Calculated properties

With DFT (PBE), we obtain for a thin film exposing the (10-10) face of molybdenum monophosphide (MoP) (roughly 14 angstroms thick) a work function of 4.78 eV.
With revPBE, we obtain for the (11-20) surface of delafossite CuInO2 in R-3m (5.0 Å film) an electron affinity of 3.87 eV.
Calculations on Cs2PbSnBr5Cl in Amm2 with DFT (PBEsol) (remark: doubtful: the cell and its end members may not have kept one structure) yield an energy of mixing from Cs2PbSnBr6 and Cs2PbSnCl6 in the P4/mmm structure of 0.595 meV/atom.
With SevenNet-l3i5 (machine-learned potential), we obtain for WZ aluminium arsenide (10-10) (d_slab = 14.0 Å) a surface energy of 0.60 J/m2.
Calculations on La2Ni4Zn3Ge3 in P6/mmm with DFT (PBEsol) yield an energy of formation of -0.45 eV/atom.
Calculations on V2HfSi in Fm-3m with DFT (PBEsol) (remark: doubtful) yield a lattice constant a of 6.110 Å.
With rev-vdW-DF2, we obtain for lead monoselenide (PbSe) in Cmcm (remark: doubtful) a hole mass (harmonic mean over directions) of 0.172 m_e. Experiment gives PbSe (Fm-3m) a hole mass of 0.34 m_e (weighted average).
Calculations on nickel disilicide (NiSi2) in Fm-3m with DFT (PBEsol) yield a density of states within about 0.4 eV of the Fermi level of 0.289 states/eV per atom.
Calculations on a neutral P monovacancy (VP) in InAlPSb in R3m (28-atom supercell, referenced to the pure elements) with DFT (PBE) yield a defect formation energy of 2.68 eV.
With DFT (PBEsol), we obtain for Sr2HfZrO6 in P4/mbm a volume of 13.6 Å³/atom.
Calculations on AuAg in Pmmn with DFT (PBEsol) yield a lattice constant a of 2.859 Å, a lattice constant b of 4.082 Å, a lattice constant c of 5.751 Å, a density of 15.08 g/cm³, a mean distance to the nearest neighbour of 2.859 Å and a shortest distance between two atoms of 2.859 Å.
Calculations on LaCuAl3 in I4mm with WC yield a calculated band gap of 0.00 eV.
With DFT (PBEsol), we obtain for MoFeGa (100) in I4mm (d_slab = 4.3 Å) (remark: doubtful) a density of states within about 0.2 eV of the Fermi level of 1.363 states/eV per atom.
With DFT (PBEsol), we obtain for the (11-20) surface plane of aluminium monoxycarbide (Al2CO) in P-6m2 (d_slab = 3.5 Å) a surface energy of 1.25 J/m2.
Calculations on the (110) surface of Co2PtAl in Pmmm (4.3 Å film) with DFT (PBEsol) yield a net moment of 0.83 μB/atom.
With DFT (PBEsol), we obtain for the (001) surface of perovskite YTiO3 in Pnma (7.8 Å film) a density of states within about 0.2 eV of the Fermi level of 0.592 states/eV per atom.